* rhombohedral lithium chromium titanium oxide (Li2Cr3TiO8) (R-3m): r²SCAN+U shear modulus G 78 GPa, Young's modulus E 199 GPa
* rhombohedral calcium molybdenum oxide (Ca3MoO6) (R-3): an optimally tuned hybrid with spin-orbit coupling computed electronic band gap 4.64 eV
* tetragonal tantalum niobium selenide (Ta3NbSe2) (P4mm), (001) facet: vdW-DF-cx surface formation energy 0.29 J/m^2
* triclinic F5KN(111) surface (P-1): r²SCAN surface formation energy 0.17 J/m^2
* triclinic copper aluminum titanium nitride (CuAl7Ti8N16) (P-1): PBEsol formation energy per atom -1.41 eV/atom
* chalcopyrite BCuS2: derived from a search for surface states (r²SCAN) bulk bandgap retention at the surface with a semilocal functional 81 %
* Ba2CuAlF9 (P21): r²SCAN+U atomic volume 14.0 Å^3/atom
* tetragonal scandium tin oxide (ScSnO) (P4/nmm): r²SCAN K_0 88 GPa
* orthorhombic Ag4Ba4Si2Te9(100) surface (Pbam): r²SCAN IP 4.14 eV
* Nd2CoGe2 (C2/m), (001) surface, no spin: PBEsol surface formation energy 1.03 J/m^2
* tetragonal Mg2P4SiSn (I-4): r²SCAN static permittivity ε_s in the screened Coulomb potential of a point charge 10.5
* ThAu2Al2 (I4/mmm): r²SCAN computed electronic band gap 0.00 eV